DFT results

## intermetallic ZnZr3 (Pmm2)
PET-OMat-S (machine-learned potential) results
remark: without LO-TO splitting
ω_max(Γ): 166 1/cm

## MgCdZn2Te4 (magnesium cadmium zinc telluride) (P-42m)
SevenNet-0 (machine-learned potential) results
formation energy per atom: -0.59 eV/atom

## BeZn2PbTe4 (beryllium zinc lead telluride) (P-42m)
PBEsol results
remark: without LO-TO splitting
ω_max(Γ): 378 1/cm

## SiO2 (Ibam), -3.6% uniaxial deformation along [100]
Tersoff (force field) results
ΔE vs. the undeformed cell: 3.827 meV/atom
uniaxial normal stress (compression negative): -2.293 GPa

## hexagonal VSi2, (11-20) plane strained biaxially by +2%
r2SCAN results
lattice parameter c: 6.448 Å
mass density: 4.591 g/cm³
average nearest-neighbour interatomic distance: 2.510 Å
minimum distance from Si to its nearest neighbors: 2.501 Å
d_max from Si to its first coordination shell: 2.710 Å
strain component in the direction normal to (11-20): -0.641 %
lab value: unstrained VSi2 (C40, P6222): density 4.62 g/cm³; unstrained VSi2 (hexagonal, P6222): c = 6.359 Å

## intermetallic NbWCuAl3 (R3m)
PET-OMAD-S (machine-learned potential) results
elastic constant C44: 93.98 GPa
ν_VRH: 0.247
isotropic aggregate VP: 6.046 km/s
vt (polycrystal): 3.505 km/s
Debye temperature ΘD from the average sound velocity: 477.1 K

## K2ThCu2S4 (potassium thorium copper sulfide) (C2/m), at 4.5 gigapascals
HSE06 results
remark: without LO-TO splitting
ω_max(Γ): 330 1/cm

## intermetallic Co2PdPt5 (I4/mmm)
HSE06 results
average volume per atom: 14.6 Å3/atom

## Cu2CdCl4 (P-42m)
PBEsol results
electron effective mass m*: 0.31 m₀

## alpha-Zn2V2O7, -1.5% uniaxial deformation along [001]
r2SCAN0 results
computed Eg^dir: 5.395 eV
ΔE vs. the undeformed cell: 1.159 meV/atom
uniaxial normal stress (compression negative): -1.884 GPa

## Ni3Si (nickel silicide) (Pm-3m)
optB86b-vdW results
average volume per atom: 10.6 Å3/atom

## spinel Si3N4
r2SCAN+D3(BJ) results
static dielectric constant κ: 11.8
lab value: Si3N4 (amorphous): static permittivity 7.5